Simulation summary

Within HSE06@PBE, Ge2SbInSe5 (P3m1, No. 156) is found to have a calculated band gap of 0.93 eV.